| compound | method | result |
|---|---|---|
| O/Ir(111) at +2% strain | BEEF-vdW (VASP) | O adsorption energy at 1/4 ML coverage -1.45 eV; oxygen adsorption energy for the coverage step from 1/4 to 1/2 ML -1.28 eV; differential O adsorption energy from 1/2 to 1 ML -0.548 eV; ΔWF at 1/4 ML coverage 0.44 eV |
| oxygen on Al(111) at +0.8% strain | PET-MAD (a learned potential) | O adsorption energy at 1/4 ML coverage -5.42 eV; oxygen adsorption energy for the coverage step from 1/4 to 1/2 ML -5.73 eV; differential O adsorption energy from 1/2 to 1 ML -6.13 eV; perpendicular O–substrate stretch at θ = 1/4 ML 387 cm⁻¹ |
| O/Pd(111) at -3% strain | BEEF-vdW (Quantum ESPRESSO, free layers: 2, layers: 4) | O adsorption energy at 1/4 ML coverage -0.83 eV; oxygen adsorption energy for the coverage step from 1/4 to 1/2 ML -0.248 eV; differential O adsorption energy from 1/2 to 1 ML 1.15 eV; ΔWF at 1/4 ML coverage 0.61 eV; perpendicular O–substrate stretch at θ = 1/4 ML 448 cm⁻¹ |